First-principles data

monoclinic Li₃Nd₂B₃O₉ (space group P2₁/c)
functional: r2SCAN
remark: may include the filling of a band
potential vs. Li metal for removing the least tightly bound Li atom: 4.74 V
binding energy of the most weakly bound Li atom: 4.74 eV

triclinic Li₆Zn₃B₄O₁₂ (space group P-1)
functional: r2SCAN
remark: may include the filling of a band
potential vs. Li metal for removing the least tightly bound Li atom: 4.66 V
binding energy of the most weakly bound Li atom: 4.66 eV